Computed values

Compound  Case  Method  Remark  Result
amorphous SiO2 after drying, with 1.4 free OH/nm² and exposed, strained Si centers  O atom (bonded to C and Si, and to Si of the surface; O-C 1.44 Å, O-Si 1.92 Å, O-surface Si 1.75 Å) of intact adsorbed Si(nPr)(OMe)3, surface coverage 0.69 nm⁻²  r2SCAN on r2SCAN+rVV10 geometries  one small patch, and a learned potential made the glass; the surface is metastable, as it has a lower form  net Bader charge of the oxygen atom in the ground state -1.42 e; Bader charge of O with the core hole (hole charge included) -0.82 e; extra electrons in the adsorbate's Bader volumes with the core hole relative to the ground state (overestimate of charge transfer) 0.14
hydroxylated m-HfO2(-111) slab with 2.3 singly coordinated and 2.3 bridge-bonded OH groups per nm² of surface  O atom (bonded to C, and to Hf of the surface; O-C 1.28 Å, O-surface Hf 2.22 Å) of intact adsorbed Mo(CO)6, surface coverage 0.76 nm⁻²  r2SCAN on r2SCAN+rVV10 geometries  a bond of the surface opens  net Bader charge of the oxygen atom in the ground state -1.24 e; Bader charge of O with the core hole (hole charge included) -0.74 e; extra electrons in the adsorbate's Bader volumes with the core hole relative to the ground state (overestimate of charge transfer) 0.26
amorphous Al2O3 surface with OH at an areal density of 7.2 nm⁻²  surface O atom (bonded to H and Al, and to Si of the adsorbate; 0.2 Å below the adsorbate-free surface's top heavy atom) beside intact adsorbed SiF2, surface coverage 0.90 nm⁻²  r2SCAN on r2SCAN+rVV10 geometries  one small patch, and a learned potential made the glass; the surface is metastable, as it has a lower form; a bond of the surface opens  net Bader charge of the oxygen atom in the ground state -1.49 e; Bader charge of O with the core hole (hole charge included) -0.92 e
bare a-InGaZnO4 surface  surface O atom (bonded to Ga, and to Si of the adsorbate; 0.3 Å above the adsorbate-free surface's top heavy atom) beside reacted SiH(NMe2)3 (split into C6H18N3Si (on O and Zn) and H (on Ga)), surface coverage 0.86 nm⁻²  r2SCAN on r2SCAN+rVV10 geometries  one small patch, and a learned potential made the glass; other products may be lower  net Bader charge of the oxygen atom in the ground state -1.50 e; Bader charge of O with the core hole (hole charge included) -0.85 e